Computed values

According to HSE06, Rb2NbSeCl5 in I4mm has a calculated E_gap of 2.70 eV.
According to WC, rhombohedral Ca2 Rh3 Zn1 in R-3m, no. 166 (-1% strain applied along the [0001] axis) has a calculated E_gap of 0.00 eV.